Computed values

crystal & symmetry & case & theory & remark & γ$_{surf}$ [J/m2] & expt. \\
\hline
orthorhombic TaVP$_{2}$ (010) surface & Imm2 & slab thickness = 9.9 Å & PBE & - & 2.66 & - \\
Pt2Mo-type VNi$_{2}$ (001) surface & - & slab thickness = 11.3 Å & MEAM (force field) & - & 2.44 & - \\
C54 TiGe$_{2}$ (010) surface & - & slab thickness = 6.5 Å & PBE+rVV10L & doubtful: it includes the strain energy of another functional's geometry & 1.47 & - \\
δ-TiH2 & Fm-3m & (111) surface, 12.8 Å film & LDA & doubtful: it includes the strain energy of another functional's geometry & 1.85 & - \\
Pd2AuSn2 & P3m1 & (11-20) surface, 4.4 Å film & PBEsol & - & 0.89 & - \\
orthorhombic ZrTi$_{3}$O$_{8}$ (010) surface & Cmmm & slab thickness = 10.0 Å & rigid-ion Morse (force field) & - & 1.85 & - \\
orthorhombic NiGe & Pnma & (001) surface, 5.7 Å film & LDA & doubtful: it includes the strain energy of another functional's geometry & 1.84 & - \\
wurtzite InAs & P63mc & (10-10) surface, 14.9 Å film & PET-MAD-S 1.6 (machine-learned potential) & - & 0.50 & InAs (F-43m): surface energy = 0.43 J/m² (single crystal, (110) face, indentation) \\
tetragonal Al$_{5}$PAs$_{4}$ (100) surface & I$\bar{4}$ & slab thickness = 13.4 Å & PBEsol & - & 1.39 & - \\
lautite (CuAsS) & Pnma & (001) surface plane, slab thickness = 10.7 Å & PBEsol & - & 1.06 & - \\
cubic Cs$_{2}$TaCl$_{6}$ (111) surface & Fm$\bar{3}$m & slab thickness = 12.3 Å & r2SCAN & doubtful: it includes the strain energy of another functional's geometry & 0.09 & - \\
L10 FePt (101) surface & P4/mmm & slab thickness = 8.7 Å & PBE & doubtful: it includes the strain energy of another functional's geometry & 1.93 & - \\
monoclinic InGaPAs (010) surface & Cm & slab thickness = 10.3 Å & PET-OMat-S+D3(BJ) (machine-learned potential) & - & 0.67 & - \\
orthorhombic SnSiO$_{4}$ (100) surface & Pmn2$_{1}$ & slab thickness = 8.9 Å & PET-MAD-S 1.6 (machine-learned potential) & - & 1.37 & - \\
AgCuS & Pnma & (010) surface, 5.9 Å film & PET-OMAD-S (machine-learned potential) & - & 0.34 & - \\
rhombohedral In$_{3}$Al$_{2}$P$_{4}$As (11$\bar{2}$0) surface & R3m & slab thickness = 4.0 Å & LDA & - & 0.67 & - \\